The reaction MoCl4* → MoCl3* + Cl* (further dissociation; following MoCl5 → MoCl4* + Cl*; the grafted Mo is bonded to four Ta of the surface) on pristine Ta(110) surface (1.23 nm² cell) was studied in RPBE//r2SCAN+rVV10 (remark: not checked against measurements; other bonds change too; the starting surface has a lower form), where its reaction energy (ΔE$_{rxn}$) equals -0.40 eV.

A freestanding NW (wire axis ∥ [110], D = 1.54 nm) of cubic Nb (space group Im$\bar{3}$m, #229) (48 atoms per repeat, 300 K, current along the wire) was studied in DFT-r2SCAN (remark: not checked against measurements; magnetic here, unlike the bulk, perhaps spuriously; functionals differ widely on its moments; its moments gain little, and may vanish with more k-points), where its ballistic conductance for a Fermi level shift of -0.2 eV equals 12.1 G₀, its ballistic conductance for a Fermi level shift of -0.1 eV equals 11.1 G₀, its ballistic conductance for a Fermi level shift of +0.1 eV equals 13.7 G₀ and its ballistic conductance for a Fermi level shift of +0.2 eV equals 11.3 G₀.

Within DFT-r2SCAN, the Zn$_{Si}$–Ge$_{Si}$ complex in Si (net spin 2 μB at charge 0 and 1 μB at charge -1) (remark: the spin is unsure; depends on the cell's size; such energies were too low in their lab check) is found to have a vertical emission energy for radiative capture of an electron by the defect in charge state 0 of 0.53 eV, a vertical absorption energy for exciting an electron from the defect at charge -1 to the conduction band of 0.62 eV, a vertical luminescence energy for valence-band hole capture, initial defect charge -1 of 0.16 eV and a vertical photoionization energy for hole emission from charge state 0 of 0.25 eV.

Within PBEsol ΔSCF on r2SCAN+rVV10 geometries, a C atom (in C16H41HfN4; bonded to 2 H, N and C; C-N 1.48 Å, C-C 1.52 Å; one of 3 alike) of reacted Hf(NEt2)4 (turned into C16H41HfN4 (with H from the slab, on O)) on hydroxylated monoclinic HfO2(-111), with 2.3 terminal OH and 2.3 bridging OH per nm² (coverage 0.57 per nm²) (remark: its lab check passed, but had no case like this; other products may be lower) is found to have a C 1s core-level binding energy (CLBE, from the surface's pre-adsorption vacuum level, aligned to one measured peak) of 290.54 eV.

Within B3LYP-D4/C-PCM, the third transition state in the aqueous cleavage of the Si-O bond of SiF3-OSn(OH)3 (a cluster model of a silicate of Sn) by OH⁻ (3 further explicit waters, etchant at 1 mol/L, associative path; at this point: Si-O forms) is found to have an internuclear distance of the scissile Si–O bond to the leaving group of 1.762 angstrom, an abs(ν$_{imag}$) of 64 cm-1, a length of the forming Si–O bond of 3.101 angstrom and an angle between the incoming and leaving groups at the reaction center of 79 deg.

Within r2SCAN on HSE06 geometries, the point defect Cd$_{Si}$ in 4H-SiC (4H polytype, charge 0, spin 1, on the hexagonal site of Si, about Cs symmetry, nucleus: C with 4 Si at 1.88 to 1.89 Å, 2.89 Å from the atom with the most spin, mean of 2 alike) (remark: in a test radical the isotropic part was over 25% off the all-electron value) is found to have a carbon-13 contact hyperfine coupling of 8.31 MHz and a dipolar part of the ¹³C hyperfine interaction, (A∥ − A$_{iso}$)/2 of 4.33 MHz.

Within r2SCAN on HSE06 geometries, the point defect V$_{O}$ in monoclinic InGaZnO$_{4}$ (space group P2/m, #10) (Ga and Zn ordered in rows, charge +1, spin 1/2, on the O site with 3 In and 1 Zn at a mean 2.12 Å, about Cs symmetry, nucleus: O with 1 Ga at 1.99 Å and 3 In at 2.18 to 2.23 Å, 2.18 Å from the atom with the most spin, mean of 2 alike) (remark: this charge is never the stable one) is found to have a ¹⁷O quadrupole coupling constant of -1.65 MHz and a Voronoi atomic spin population ρ of 0.056 electrons.

The point defect Ca$_{Sn}$ in cassiterite (SnO$_{2}$) (charge 0, spin 1, about C2v symmetry, nucleus: Ca with 6 O at 2.17 to 2.38 Å, part of the defect, 2.38 Å from the atom with the most spin) was studied in PBEsol on HSE06 geometries, where its eQV_zz/h for ⁴³Ca equals -3.72 MHz and its Voronoi atomic spin population ρ equals -0.007 electrons.

V_O in a-In-Si-Zn-O (In:Si:Zn = 3:1:2) (mean over 3 sites with 2 In + 1 Zn around the O site) was studied in DFT-HSE06 (remark: a learned potential made the glass; probably too shallow; leaves out levels buried in the valence band; some of its traps are shallow in r2SCAN, and may ionise in a larger cell), where its E$_{KS}$ − E$_{CBM}$ for the filled defect level, q = 0 equals -1.14 eV.

An In atom (bonded to 6 O; 3.46 Å from the defect) at interstitial H (charge -1; as H on metal; nearest metals Ga at 1.5 Å, Ga at 2.2 Å, Ga at 2.6 Å, Ga at 3.2 Å and Ga at 3.3 Å) in non-crystalline In-Ga oxide of metal composition In:Ga = 1:5 was studied in HSE06 on r2SCAN geometries (remark: such values missed their lab check, which had only other elements; a learned potential made the glass; usually not the lowest form at this charge), where its ¹¹⁵In C_Q equals 251 MHz.

4-layer GaS with AbbA BccB CbbC BaaB stacking (sites lettered from the bottom, anions in capitals) was studied in r2SCAN+rVV10 (remark: not checked against measurements), where its layer-projected weight of the conduction band minimum (CBM) on layer 1 from the bottom equals 10 %, its layer-projected weight of the conduction band minimum (CBM) on layer 2 from the bottom equals 42 %, its layer-projected weight of the conduction band minimum (CBM) on layer 3 from the bottom equals 39 % and its layer-projected weight of the conduction band minimum (CBM) on layer 4 from the bottom equals 9 %.

an adlayer of CN on Al/Ru-terminated RuAl(110) (1.01 nm² cell) was studied in optB88-vdW//rev-vdW-DF2 (remark: not checked against measurements), where its adlayer formation energy per adsorbate at 10.9 nm⁻², from CH$_{4}$(g), NH$_{3}$(g) and H$_{2}$(g) equals 2.47 eV and its adlayer formation energy per adsorbate at 11.8 nm⁻², from CH$_{4}$(g), NH$_{3}$(g) and H$_{2}$(g) equals 2.66 eV.

the reaction 13/5 Ti5Si3(s) + SiH4(g) → 11/5 Ti5Si4(s) + 2 TiH2(s) was studied in optB88-vdW//rev-vdW-DF2 (remark: not checked against measurements), where its ΔE$_{elec}$ of reaction equals -3.02 eV, its Δ$_{r}$G at 200 °C, p$_{i}$ = 1 bar for every gas equals -1.95 eV, its Δ$_{r}$G at 300 °C, p$_{i}$ = 1 bar for every gas equals -1.75 eV and its Δ$_{r}$G at 400 °C, p$_{i}$ = 1 bar for every gas equals -1.54 eV.

Within a mean-field microkinetic model on rev-vdW-DF2 (worse than guessing on published processes), thermal ALD of ruthenium on (10$\bar{1}$1)-oriented ruthenium by sequential exposure to Ru(acac)2(CO)$_{2}$ and O$_{2}$ (doses: 10 Pa for 2 s then 100 Pa for 10 s, with 5 s purges, acac: acetylacetonate) (remark: this model missed its lab check; the precursor already loosens a ligand as it lands; the model has no sink for the precursor's carbon, so any that stays limits growth; saturation is unsure, as dense layers rebuild the surface; self-limited growth) is found to have a net Ru gain per ALD cycle at a substrate temperature of 200 °C of 1.9 atoms/nm², a net Ru gain per ALD cycle at a substrate temperature of 300 °C of 3.2 atoms/nm² and a net Ru gain per ALD cycle at a substrate temperature of 400 °C of 3.8 atoms/nm².

An In atom (with a share of the trapped electrons; neighbours O at 2.07, 2.16, 2.23 and 2.24 Å; nearest metal In at 2.91 Å; 1.88 Å from the defect) at an O vacancy with one H 2.5 Å away (charge -1; as H on metal; the missing O was bonded to 4 In; the metals nearest to the vacant site are In at 1.6 Å, In at 1.9 Å, In at 2.4 Å, In at 2.6 Å and Zn at 3.6 Å) in amorphous In-Zn oxide (In:Zn = 2:1) was studied in HSE06 ΔSCF on r2SCAN geometries (remark: not checked against measurements; a learned potential made the glass; it may ionize in a larger cell; metals trap two of the electrons, and in HSE06 such forms are almost never as stable as charge +1; without the cell's charged background, about 0.2 eV higher per unit of positive charge), where its In 3d chemical shift in binding energy, referenced to the average of all In sites in the defect-free film equals -0.38 eV.

Within HSE06 (relaxed in HSE06), one H sitting in an O vacancy of amorphous In-Si oxide having In:Si = 14:1 (mean over sites) (remark: a learned potential made the glass; not checked against measurements; in r2SCAN it would probably ionise first at some sites) is found to have a min. single-hop energy barrier for hydroxyl formation from H bound to metal, charge state +1 of 1.07 eV and a lowest barrier for a single H hop between metal atoms, charge state +1 of 1.48 eV.